{"formula": "Ga4Al2N4SbP", "sg": "Cm", "xc": "DFT-PBE", "average distance between P and its 4 nearest neighbours [Å]": 2.366, "average distance between Sb and its 4 nearest neighbours [Å]": 2.714}
{"formula": "monoclinic Ga2 In4 P3 Sb3", "sg": "No. 5", "xc": "DFT-PBEsol", "average distance between P and its 4 nearest neighbours [Å]": 2.509}
{"formula": "monoclinic Al3 Ga2 In1 P6", "sg": "No. 8", "xc": "DFT-PBEsol", "average distance between P and its 4 nearest neighbours [Å]": 2.395}
{"formula": "monoclinic Al6 As3 P2 Sb1", "sg": "No. 8", "xc": "DFT-PBE", "average distance between P and its 4 nearest neighbours [Å]": 2.408, "average distance between Sb and its 4 nearest neighbours [Å]": 2.643}
{"formula": "orthorhombic Al2 Ga4 N3 P3", "sg": "No. 21", "xc": "DFT (r2SCAN)", "average distance between P and its 4 nearest neighbours [Å]": 2.319}
{"formula": "triclinic Al4 As8 In6 P1 Sb1", "sg": "No. 1", "xc": "DFT-PBEsol", "average distance between P and its 4 nearest neighbours [Å]": 2.458}
{"formula": "monoclinic Al12 As8 P1 Sb3", "sg": "No. 8", "xc": "DFT-PBE", "average distance between P and its 4 nearest neighbours [Å]": 2.429, "average distance between Sb and its 4 nearest neighbours [Å]": 2.652}
{"formula": "monoclinic Ga3 In3 P5 Sb1", "sg": "No. 6", "xc": "DFT-PBE", "average distance between P and its 4 nearest neighbours [Å]": 2.508}
{"formula": "triclinic As2 Br3 P1 Zn6", "sg": "No. 1", "xc": "DFT-PBEsol", "average distance between P and its 4 nearest neighbours [Å]": 2.299}
{"formula": "TaPO5", "sg": "C2/c", "xc": "DFT (r2SCAN)", "average distance between P and its 4 nearest neighbours [Å]": 1.528}
{"formula": "monoclinic Al5 As1 In2 P6", "sg": "No. 8", "xc": "DFT-PBEsol", "average distance between P and its 4 nearest neighbours [Å]": 2.428}
{"formula": "triclinic As1 Bi1 O10 P1 Sb1", "sg": "No. 1", "xc": "DFT-PBE", "average distance between P and its 4 nearest neighbours [Å]": 1.567}
{"formula": "monoclinic As2 In6 N1 P1 Sb2", "sg": "No. 8", "xc": "DFT (r2SCAN)", "average distance between P and its 4 nearest neighbours [Å]": 2.600, "average distance between N and its 4 nearest neighbours [Å]": 2.292}
{"formula": "monoclinic As1 Ge2 Mg2 P3", "sg": "No. 5", "xc": "DFT-PBE", "average distance between P and its 4 nearest neighbours [Å]": 2.460, "average distance between As and its 4 nearest neighbours [Å]": 2.542}
{"formula": "monoclinic Al3 Ga2 In1 N5 P1", "sg": "No. 8", "xc": "DFT-PBEsol", "average distance between P and its 4 nearest neighbours [Å]": 2.217, "average distance between N and its 4 nearest neighbours [Å]": 2.008}
{"formula": "orthorhombic Al6 As4 P1 Sb1", "sg": "No. 21", "xc": "DFT (r2SCAN)", "average distance between P and its 4 nearest neighbours [Å]": 2.395}
{"formula": "monoclinic Al1 Ga1 P1 Sb1", "sg": "No. 8", "xc": "DFT-PBEsol", "average distance between P and its 4 nearest neighbours [Å]": 2.403, "average distance between Sb and its 4 nearest neighbours [Å]": 2.624}
{"formula": "triclinic B3 C6 N2 P1", "sg": "No. 1", "xc": "DFT-PBEsol", "average distance between P and its 4 nearest neighbours [Å]": 1.796}
{"formula": "In4PAs3", "sg": "Cm", "xc": "DFT (r2SCAN)", "average distance between P and its 4 nearest neighbours [Å]": 2.575}
{"formula": "monoclinic Al1 As1 Ga3 P2 Sb1", "sg": "No. 8", "xc": "DFT-PBE", "average distance between P and its 4 nearest neighbours [Å]": 2.434}
{"formula": "InGaPSb", "sg": "Cm", "xc": "DFT-PBEsol", "average distance between P and its 4 nearest neighbours [Å]": 2.520}
{"formula": "monoclinic As1 Cd2 P3 Sn2", "sg": "No. 5", "xc": "DFT (r2SCAN)", "average distance between P and its 4 nearest neighbours [Å]": 2.554, "average distance between As and its 4 nearest neighbours [Å]": 2.631}
{"formula": "monoclinic As1 Ga5 N3 P1", "sg": "No. 8", "xc": "DFT-PBE", "average distance between P and its 4 nearest neighbours [Å]": 2.325, "average distance between N and its 4 nearest neighbours [Å]": 2.041}
{"formula": "Zr2AsP3S12", "sg": "Pm", "xc": "DFT-PBE", "average distance between P and its 4 nearest neighbours [Å]": 2.113, "average distance between As and its 4 nearest neighbours [Å]": 2.253}